Simulation summary

| Compound | Symmetry | Case | Functional | Remark | Result |
|---|---|---|---|---|---|
| Ga3Al4BN8 | P3m1 | - | r2SCAN meta-GGA | - | hole effective mass (harmonic mean over directions) 0.719 m_e |
| ordered Sr0.5Ca0.5F2 | P4/mmm | under biaxial strain of -3% in the (001) plane | r2SCAN meta-GGA | - | hole effective mass (harmonic mean over directions) 2.203 m_e; energy difference ΔE with respect to the unstrained lattice 13.91 meV/atom; mean in-plane stress σ∥ (positive = tensile) -5.199 GPa |
| CaSe | Pm-3m | - | GGA-PBEsol | - | hole effective mass (harmonic mean over directions) 0.287 m_e |
| NaLi5S6 | R32 | - | vdW-DF | - | hole effective mass (harmonic mean over directions) 0.810 m_e |
| LaZrNO2 | Pmma | cell parameters taken from LaTiNO2 | LAK | doubtful | hole effective mass (harmonic mean over directions) 0.611 m_e |
| CdHgZn2Te4 | Pm | -1.2% biaxial strain in the (001) plane | r2SCAN meta-GGA | - | hole effective mass (harmonic mean over directions) 0.201 m_e; energy difference ΔE with respect to the unstrained lattice 2.346 meV/atom; mean in-plane stress σ∥ (positive = tensile) -0.943 GPa |
| PbH3BrClF | Pnma | cell parameters taken from SnH3BrClF | rVV10 | - | hole effective mass (harmonic mean over directions) 2.499 m_e |
| C6H6I2N2O | P-1 | - | N12 | doubtful | hole effective mass (harmonic mean over directions) 4.409 m_e |